transition state of the gas-phase protolysis Pt(CH3)3Cp + CH3OH → Pt(CH3O)(CH3)3 + CpH, on the singlet surface by ωB97X-D3(BJ) → magnitude of the imaginary frequency 476 cm-1, total Hirshfeld charge on the first reactant's atoms 0.19 e
the transition state of the gas-phase addition MoOCl4 + HBr → Mo(OH)BrCl4, singlet path by ωB97X-D3(BJ) → magnitude of the imaginary frequency 1325 cm-1, total Hirshfeld charge on the first reactant's atoms 0.02 e